Within r2SCAN, Ca3BN3 (space group P6_3/m) (at 300 K) is found to have a phononic part of the thermal conductivity for heat flow along the crystallographic a axis of 7.5 W/(m K), a lattice contribution to the b-axis thermal conductivity of 7.5 W/(m K) and a κ_lat (c axis) of 10 W/(m K).